{"formula": "ScY2AlN4", "sg": "P4mm", "xc": "DFT (PBE)", "volume per atom [Å³ per atom]": 12.8}